DFT results

monoclinic Cu2InGaTe2Se2 (C2), neutral point defect V(Se); r2SCAN+rVV10; total magnetic moment change ΔM upon vacancy formation 0.00 μ_B
triclinic Gd3Y5O12 (P1), point defect Ne(i); DFT-r2SCAN; binding energy E_b of one inserted Ne atom -1.28 eV; relaxation volume Ω_rel of an interstitial neon atom 5.5 Å³; change in the cell's net magnetic moment due to a single neon interstitial 0.00 μ_B
Bi7Ga16WS32 (I4); DFT-r2SCAN; V/N 24.6 Å3/atom
cubic Cs2GeCl6 (Fm-3m); r2SCANh; theoretical lowest direct bandgap 3.47 eV; density ρ 3.32 g/cc; decomposition energy ΔE_d (compound minus competing phases) -47 meV atom⁻¹; vs experiment: density 3.45 g/cm³ ((NH4)2PtCl6 type, single crystal)
CuGeAsTe (Pca21), neutral Te vacancy; r2SCAN+rVV10; total magnetic moment change ΔM upon vacancy formation 0.00 μ_B
Cu2CdIn2Se5 (Cm); r2SCAN+rVV10; theoretical bandgap 0.00 eV
hexagonal ScGaO3 (P6_3cm), neutral point defect V(O); DFT-HSE06; total magnetic moment change ΔM upon vacancy formation 0.00 μ_B
zinc-blende MgS, (110) facet, atoms: as cut, against: water; band alignment (HSE06, as a correction to r2SCAN+rVV10); height of the HSE06 conduction band edge above the water reduction level at pH 7 2.66 eV; VBM offset below the O₂/H₂O redox level at pH 7 (HSE06) 0.84 eV; lower of the HSE06 driving forces for hydrogen and oxygen evolution at pH 7 0.84 eV
Sc2InS (R-3m); DFT-r2SCAN; V/N 20.9 Å3/atom
B3 MgTe; r2SCAN+rVV10; net magnetic moment μ 0.00 μB/atom
triclinic CuIn24Si11S36 (P1); DFT-HSE06; theoretical lowest direct bandgap 0.56 eV
full-Heusler Fe2TaAl; DFT-r2SCAN; rigidity modulus 162 GPa; Young's modulus 397 GPa
calcite-type GaBO3 (R-3c); DD-r2SCANH with spin-orbit coupling; theoretical bandgap 7.86 eV
rhombohedral Mg8Mn3O11 (R-3m), (10-122) facet; r2SCAN+U+rVV10; semi-local DFT electron affinity (EA) 0.76 eV; semilocal ionisation potential IP = E_vac − E_V 4.02 eV
trigonal PdPtBi2 (P-3m1), (11-20) facet; DFT-r2SCAN; surface energy γ 0.72 J/m²
orthorhombic Mg3ZnTe4 (Pmn2_1), (010) facet; r2SCAN+rVV10; surface energy γ 0.39 J/m²
orthorhombic CuFeIrS4 (Imma); DFT-r2SCAN; net magnetic moment μ 0.00 μB/atom
tetragonal MnCo5Ga2 (I4/mmm); DFT-r2SCAN; density ρ 8.75 g/cc; decomposition energy ΔE_d (compound minus competing phases) 28 meV atom⁻¹; cohesive energy of the solid 4.19 eV atom⁻¹; total density of states (TDOS) at E_F 0.27 per eV per atom
orthorhombic LaCu3Al2 (Cmmm); DFT-r2SCAN; rigidity modulus 55 GPa; Young's modulus 140 GPa
orthorhombic Hf3ZnN (Cmcm); r2SCAN+rVV10; density ρ 12.65 g/cc; decomposition energy ΔE_d (compound minus competing phases) -48 meV atom⁻¹; cohesive energy of the solid 6.32 eV atom⁻¹; total density of states (TDOS) at E_F 0.61 per eV per atom
trigonal Sc2In4O9 (P-3c1); DFT-r2SCAN; formation enthalpy -2.48 eV atom⁻¹
tetragonal HfZrC2 (P4/mmm); DFT-r2SCAN; density ρ 9.54 g/cc; decomposition energy ΔE_d (compound minus competing phases) 5 meV atom⁻¹; cohesive energy of the solid 7.86 eV atom⁻¹; total density of states (TDOS) at E_F 0.12 per eV per atom
hexagonal Cs3K (P6_3/mmc), (10-13) facet; r2SCAN+rVV10; work function φ 2.12 eV
Zn7P10 (Fdd2); a learned potential, on slabs that it relaxed and DFT didn't; average surface energy of the equilibrium crystal shape from slabs relaxed with a machine-learned potential rather than DFT 0.86 J/m²; surface area share of the dominant form in the equilibrium morphology (slabs relaxed by ML potential, not DFT) 42 %; flatness of the equilibrium crystal shape from slabs relaxed with a machine-learning potential rather than DFT 1.133; equilibrium crystal shape (ECS) elongation from MLFF-relaxed slabs without DFT relaxation 1.21; equilibrium morphology sphericity (slabs optimised by ML potential, not by DFT) 0.93